Computed values

DFT (PBE) gives zinc-blende GaAs in F-43m (-1.6% biaxial strain in the (001) plane) (remark: doubtful: the gap is so narrow that the bands may be inverted) an electron effective mass of 0.02 electron masses. Experiment gives unstrained GaAs (cubic, F-43m) an electron mass of 0.067 m_e (300 K).